Simulation summary

According to r2SCAN+rVV10 with HSE06 band edges, a PtAs2 (110)/CuInSe2 (110) heterostructure has a valence band offset (PtAs2 relative to CuInSe2) of 0.21 eV.